First-principles data

| compound | space group | case | theory | remark | electron mobility calculated with full electron–phonon matrix elements [cm2/V·s] |
|---|---|---|---|---|---|
| wurtzite aluminum antimonide | - | carriers: electrons | full matrix elements in PBEsol, on HSE06's bands | - | 240 |
| HgZn2BeSe4 | I-42m | carriers: electrons | full matrix elements in PBEsol, on HSE06's bands | - | 550 |
| α-titanium nitride bromide | Pmmn | carriers: electrons | full matrix elements in PBEsol, on HSE06's bands | - | 74 |
| GaGeNO2 | C2/m | carriers: electrons | full matrix elements in PBEsol, on HSE06's bands | - | 540 |
| antimony arsenide | P213 | carriers: electrons | full matrix elements in PBEsol, on HSE06's bands | not converged | 170 |
| beryllium diphosphide | Pna21 | carriers: electrons | full matrix elements in PBEsol, on HSE06's bands | - | 570 |
| AsB2P | Pna21 | - | full matrix elements in PBEsol, on HSE06's bands | - | 600 |
| 2H-tungsten diselenide | P63/mmc | - | full matrix elements in PBEsol, on HSE06's bands | - | 200 |
| In2MgP4Si | I-42m | carriers: electrons | full matrix elements in PBEsol, on HSE06's bands | - | 660 |
| AlAuSe4Zn2 | I-42m | carriers: electrons | full matrix elements in PBEsol, on HSE06's bands | - | 760 |